compound  case  functional  remark  result
α-cristobalite SiO2(101) with 4.9 NH2 per nm²  Cl atom (in Cl3Hf; bonded to Hf; one of 3 alike) of the adsorbed product of the step N-H* + HfCl4 → N-HfCl3* + HCl, coverage 0.61 per nm²  r2SCAN on r2SCAN+rVV10 geometries  one of several forms of this termination; the surface is metastable, as it has a lower form; the product may have lower forms  ground-state Bader charge of Cl -0.67 e; Bader charge of Cl with the core hole (hole charge included) 0.07 e; adsorbate Bader electron gain in the core-hole state (overstates charge transfer) 0.19; spread of the Cl 2p3/2 initial-state shifts across like atoms (highest minus lowest) 0.23 eV
SiCl3CH3(ads) → CH3(ads) + SiCl3(ads) on Mo3Si(110) with Si termination  -  RPBE//rev-vdW-DF2  not checked against measurements  ΔE_r (each adsorbed species calculated separately) -0.45 eV